Calculated properties

Compound & Space group & Case & observed & Method & Remark & Result \\
\hline
SnSiGe$_{2}$ & P$\bar{4}$m2, tetragonal & neutral tin-on-germanium antisite, 32-atom supercell, referenced to the pure elements & - & r2SCAN+rVV10 & - & formation enthalpy 0.30 eV \\
VSnS$_{4}$ & P2/m, monoclinic & tin-site antimony, 1 of 4 replaced & - & PBE+D3(BJ) & not the ground state & cell parameter a 5.435 Å; unit-cell parameter b 3.442 Å; lattice constant c 6.274 Å; doped-site bond distance d$_{avg}$, averaged over the 6 nearest neighbours 2.566 Å; volume change per atom 0.381 % \\
zirconia (ZrO$_{2}$) & - & slab model of the (100) surface, ~10 Å thick & - & DFT (PBEsol) & - & E$_{vac}$ − E$_{CBM}$ 3.79 eV \\
TiMoN$_{2}$ & P$\bar{3}$m1, trigonal & (10$\bar{1}$0) surface plane, d$_{slab}$ = 12.2 Å & - & rVV10 & - & workfunction 4.44 eV \\
HfZrSe$_{2}$Te$_{2}$ & P2/m, monoclinic & neutral zirconium-on-hafnium antisite, 24-atom supercell, referenced to the pure elements & - & MS2 & doubtful: it includes the strain energy of another functional's geometry & formation enthalpy -0.19 eV \\
Hf$_{4}$Se$_{4}$Te$_{3}$S & P3m1, trigonal & ultrathin sheet, 2 layers thick & - & PBE+D3(BJ) & - & energy of cleavage 0.44 J/m2 \\
zinc-blende hafnium carbide & - & (110) surface plane, d$_{slab}$ = 10.7 Å & HfC (phase not stated): mean surface energy 2.13 J/m² (1723 K, multiphase equilibrium) & DFT-LDA & doubtful: it includes the strain energy of another functional's geometry & γ$_{surf}$ 2.24 J/m2 \\
silica (SiO$_{2}$) & I4$_{1}$/amd, tetragonal & (100) surface plane, d$_{slab}$ = 7.0 Å & SiO2 (amorphous): ionisation energy 9.4 eV & r2SCAN+rVV10 & - & E$_{vac}$ − E$_{VBM}$ 7.46 eV \\
alpha-vanadium pentoxide & - & (010) surface plane, d$_{slab}$ = 5.8 Å & - & r2SCAN meta-GGA & - & γ$_{surf}$ 0.78 J/m2 \\
HfZrN$_{2}$ & P$\bar{6}$m2, hexagonal & neutral hafnium vacancy defect, 36-atom supercell, referenced to the pure elements & - & PET-OMAD-S (machine-learned potential) & - & formation enthalpy 4.80 eV \\
GaAlP$_{2}$ & P3m1, trigonal & (11$\bar{2}$0) surface plane, d$_{slab}$ = 7.7 Å & - & DFT (PBE) & - & E$_{vac}$ − E$_{CBM}$ 3.94 eV \\
hcp copper & - & (10$\bar{1}$1) surface plane, d$_{slab}$ = 9.8 Å & Cu (Fm-3m): mean surface energy 1.78 J/m² & PBEsol+D3(BJ) & doubtful: it includes the strain energy of another functional's geometry & γ$_{surf}$ 2.57 J/m2 \\
TaSiC$_{2}$ & P3m1, trigonal & (11$\bar{2}$0) surface plane, d$_{slab}$ = 9.6 Å & - & DFT (PBEsol) & - & DOS within ~0.2 eV of E$_{F}$ 0.299 states/eV per atom \\
Ga & - & (010) film, about 12 Å thick & - & DFT (PBE) & - & DOS within ~0.2 eV of E$_{F}$ 0.566 states/eV per atom \\
Pb$_{4}$CdTe$_{5}$ & I4/m, tetragonal & (110) surface plane, d$_{slab}$ = 14.2 Å & - & HSE06 hybrid DFT & - & E$_{vac}$ − E$_{VBM}$ 4.86 eV \\
PdCoOSe & R3m, rhombohedral & - & - & DFT (PBE) & - & formation energy from the elements -0.31 eV per atom \\
A15 Nb3Ga & Pm-3n & - & - & DFT (PBE) & - & DOS within ~0.4 eV of E$_{F}$ 1.289 states/eV per atom \\
NiPt & - & (110) film, about 12 Å thick ({100} on the underlying cubic axes) & - & DFT-LDA & - & total magnetic moment per atom 0.53 Bohr magnetons per atom \\
NbVO5 & Cm & - & - & DFT (PBEsol) & - & computed band-gap energy 1.68 eV \\
TaVN$_{2}$ & P$\bar{6}$m2, hexagonal & (11$\bar{2}$0) surface plane, d$_{slab}$ = 8.6 Å & - & DFT (PBE) & - & average nearest-neighbor distance 2.050 Å; geometric slab thickness excluding atomic radii 7.161 Å; minimum interatomic distance 1.924 Å \\
PtNiSi$_{2}$ & Pmc2$_{1}$, orthorhombic & - & - & r2SCAN+rVV10 & - & formation energy from the elements -0.59 eV per atom \\
PdTa2S3Se3 & Cm & sheet, 1 layer & - & DFT-LDA & doubtful & workfunction 5.66 eV \\
Fe$_{2}$OSe & Cmmm, orthorhombic & - & - & DFT (PBEsol) & - & DOS within ~0.4 eV of E$_{F}$ 1.049 states/eV per atom; maximum site-projected spin moment 2.526 Bohr magnetons \\
PdSe & P63/mmc & (10-10) surface, 13.3 Å film & - & PW91 & - & DOS within ~0.2 eV of E$_{F}$ 0.519 states/eV per atom \\